rhombohedral (NF3)(CF4) (R3m)
functional: BSE on r2SCAN
linear dichroism in N K-edge XAS: 19.23 Mb
Bethe-Salpeter exciton binding energy E_b of the first N 1s absorption peak: 10.1 eV

monoclinic ZnAlNOF6 (C2/m)
functional: BSE on r2SCAN
linear dichroism in N K-edge XAS: 25.26 Mb
Bethe-Salpeter exciton binding energy E_b of the first N 1s absorption peak: 8.2 eV